{"formula": "gas-phase dissociative ionization e⁻ + GaH3(NHMe2) → GaH3 + HNMe2⁺ + 2 e⁻", "xc": "PBE0-D3(BJ)//ωB97X-D3(BJ)", "remark": "not checked against measurements", "thermochemical threshold at 0 K [eV]": 9.09}
{"formula": "NH₂ neutral loss (WF₄(NH₂)⁻ → WF₄⁻, gas phase)", "xc": "ωB97M-V//ωB97X-D3(BJ)", "remark": "not checked against measurements", "0 K dissociation energy [eV]": 3.09}
{"formula": "Σ33 (225)[1-10] symmetric tilt grain boundary in fcc Al", "xc": "DFT-r2SCAN", "remark": "this method missed its lab check; a lower structure may exist; may depend on the cell's size", "grain boundary energy per unit area [J/m2]": 0.452, "area-normalised excess volume [Å]": 0.18}
{"formula": "amorphous HfO₂ surface bearing 6.7 OH groups per nm²", "case": "p-toluidine adsorbed, A = 1.19 nm², P = 10 Pa", "xc": "transition-state theory on r²SCAN+rVV10", "remark": "not checked against measurements; one patch of a glass that a learned potential made", "log10 θ_mol,eq (fractional, non-reactive) at 250 °C": -0.8}
{"formula": "elementary step IrCl* → Ir* + Cl* on Ir(111) in the presence of 5.8 preadsorbed I* per nm²", "case": "lateral cell area: 1.03 nm²", "xc": "harmonic transition-state theory on optB88-vdW//rev-vdW-DF2", "remark": "the same calculation in rev-vdW-DF2 missed its lab check on clean surfaces' barriers", "log10 of the forward rate constant in s⁻¹ at 200 °C": 8.1, "log10 of the forward rate constant in s⁻¹ at 300 °C": 8.9, "log10 of the forward rate constant in s⁻¹ at 400 °C": 9.4, "log10 of the backward rate constant in site⁻¹ s⁻¹ at 300 °C and unit coverages": 6.3}
{"formula": "(0001) face of 4H-SiC with each surface silicon capped by a single OH group", "case": "band of the O-H stretch of weakly hydrogen-bonded OH bonded to Si (one mode per cell) at the reacting site after the step O-H* + SiMe3(NMe2) → O-SiMe3* + HNMe2, A_cell = 1.0 nm²", "xc": "r²SCAN+rVV10", "remark": "an idealized termination; the product may have lower forms", "ω_harm [1/cm]": 3691, "harmonic frequency with H replaced by D [1/cm]": 2686}
{"formula": "bare (0001)-oriented ruthenium surface", "case": "C atom (in CH3; bonded to 3 H, and to 3 Ru of the surface) of reacted SiMe3F (split into C2H6FSi (on Ru) and CH3 (on Ru)), surface concentration Γ = 0.99 nm⁻²", "xc": "PBEsol ΔSCF on r²SCAN+rVV10 geometries", "remark": "not checked against measurements; other products may be lower", "core-level C 1s binding-energy shift (relative to C bonded to 3 H and Si in gaseous SiMe3F, after adding the adsorbate-free surface's work function) [eV]": -0.35}
{"formula": "two-atom system of uncharged K and As in free space", "case": "spin-polarized (unrestricted), lowest state found", "xc": "scalar-relativistic r²SCAN", "mean-square total spin ⟨S²⟩ at a distance of 0.2 Å": 2.00, "mean-square total spin ⟨S²⟩ at a distance of 0.25 Å": 2.01, "mean-square total spin ⟨S²⟩ at a distance of 0.3 Å": 2.01, "mean-square total spin ⟨S²⟩ at a distance of 0.35 Å": 2.01, "mean-square total spin ⟨S²⟩ at a distance of 0.4 Å": 2.01, "mean-square total spin ⟨S²⟩ at a distance of 0.45 Å": 2.01}
{"formula": "wurtzite-structure ZnO with 50% of its cation sites occupied by Mg", "case": "(0001)-oriented film at +2% epitaxial strain, biaxial, one Zn₂₄Mg₂₄O₄₈ special quasirandom structure, uniform switching through the hexagonal layered (h-BN-type) phase", "xc": "DFT (LDA)", "remark": "the same calculation in r2SCAN+rVV10 missed its lab check; real films switch at far lower fields", "intrinsic switching field from the maximum slope of the energy path, forward [MV/cm]": 10.8, "ideal coercive field from the steepest point of the switching energy profile, backward [MV/cm]": 10.9}
{"formula": "porous organosilicate glass (SiCOH) with two methyl groups to three Si (modelled as Si27C18O45H54)", "case": "one He atom, at one cell's bottleneck, centred 2.55 Å from the nearest atom of the undisturbed glass, closest contact He to H 2.63 Å", "xc": "r²SCAN+rVV10", "remark": "not checked against measurements; the glass is a bond-switching model", "energy barrier for permeation from the gas phase to the highest saddle point on the most favourable path through the glass [eV]": -0.01, "diffusion barrier (highest point on the lowest-barrier path through the glass, relative to the lowest-energy site) [eV]": 0.02, "zero-point energy correction to the permeation barrier [eV]": 0.01}
{"formula": "InGaZnO₄ in a low-density amorphous state at 4.75 g/cm³", "case": "Ga atom (neighbours O at 1.82, 1.88 and 1.91 Å; H at 1.55 Å; nearest metal Zn at 2.96 Å; 1.55 Å from the defect) at an O vacancy holding one H (charge -1; as H on metal; the missing O was bonded to 2 In and 1 Ga; nearest metals Ga at 1.7 Å, In at 2.6 Å, Ga at 3.2 Å, Zn at 3.3 Å and In at 3.5 Å)", "xc": "DFT-r2SCAN", "remark": "such values missed their lab check; a learned potential made the glass; it may ionize in a larger cell; metals trap two of the electrons, and in HSE06 such forms are almost never as stable as charge +1", "⁷¹Ga quadrupolar coupling constant C_Q [MHz]": -27.1, "quadrupolar asymmetry": 0.10}
{"formula": "zirconium monosilicide", "sg": "Cmcm", "case": "Zr_Si–V_Si defect complex", "xc": "DFT-r2SCAN", "remark": "this method missed its lab check on diffusion in compounds; a lower path may exist", "migration energy along the b axis [eV]": 4.48, "Q_b (formation plus migration), stoichiometric composition at 300 °C [eV]": 10.24}
{"formula": "non-crystalline In₂O₃", "case": "O atom (neighbours In at 2.08 Å (which has 5 O), In at 2.09 Å (6 O), In at 2.21 Å (5 O); 3.61 Å from the defect) at an O vacancy (charge 0; the missing O was bonded to 3 In; nearest metals In at 1.9 Å, In at 2.4 Å, In at 3.1 Å, In at 3.7 Å and In at 3.8 Å)", "xc": "HSE06 ΔSCF on r²SCAN geometries", "remark": "not checked against measurements; a learned potential made the glass; the structure isn't a minimum in HSE06; it may ionize in a larger cell; includes a lasting rearrangement of the glass", "O 1s core-level binding energy shift relative to the O average in the defect-free film [eV]": -0.34}
{"formula": "amorphous SiO₂ surface bearing 4.1 OH groups per nm²", "case": "dichlorobis(cyclopentadienyl)hafnium adsorbed on a full inhibitor layer of (dimethylamino)trimethylsilane (bound by SiMe3(NMe2) + H* → SiC3H9* + C2H7N; 2.8 per nm²), slab cell with a surface area of 1.45 nm²", "xc": "r²SCAN+rVV10", "remark": "not checked against measurements; one patch of a glass that a learned potential made; the slab has a lower form", "adsorption energy for molecular (undissociated) adsorption, negative if favorable [eV]": -0.63}
{"formula": "gaseous MoCpH", "case": "name: (cyclopentadienyl)hydridomolybdenum", "xc": "ωB97M-V without VV10//ωB97X-D3(BJ)", "remark": "not checked against measurements; a ground state's spin is unsure", "mean static electronic polarisability [Å3]": 14.2}
{"formula": "rhenium", "sg": "P6₃/mmc", "case": "Y replacing Re at the I_2 fault, (0001) plane,", "xc": "RPBE on r²SCAN geometries", "remark": "not checked against measurements", "E_seg at the site nearest the fault plane, negative for binding [eV]": -0.848}